DFT results

Q: What does r2SCAN give for TaO (tantalum monoxide) [R-3m] (under 4 GPa pressure)?
A: The density of states within about 0.2 eV of the Fermi level is 0.397 states/eV per atom and the mean Fermi velocity is 8.288 10⁵ m/s.